[DFT (PBEsol)] Sc₃CAs (Cmcm): energy of formation = -0.9 eV per atom
[optB88-vdW] AlInTe₃ (R3m), nanosheet, 1 layer: energy of formation = -0.3 eV per atom
[r2SCAN+rVV10] MnS₂O₆F₂ (P-3): energy of formation = -1.8 eV per atom
[DFT (PBEsol)] InAg₂Er (Fm-3m): energy of formation = -0.4 eV per atom
[DFT (PBEsol)] SnSc₂MgSi (Pmc2₁): energy of formation = -0.6 eV per atom
[DFT (PBEsol)] Na₄RbCsAsP (C2): energy of formation = -0.3 eV per atom
[DFT (PBEsol)] Pb₁₀TeSSe₈ (P-1): energy of formation = -0.5 eV per atom
[SevenNet-l3i5 (machine-learned potential)] ZrBaO₃ (R-3): energy of formation = -3.1 eV per atom [experiment: ZrBaO3 (Pm-3m): formation enthalpy = -1779.5 kJ/mol (298 K)]